Simulation summary

crystal  symmetry  case  method  theoretical smallest direct gap [eV]
Cs1 K2 Pt2 Rb1 Te4  C2  under biaxial strain of -0.5% in the (010) plane  HLE17  1.479
Cl4 F2 Sn1 Tl2  C2/m  -  DFT-HSE06  4.493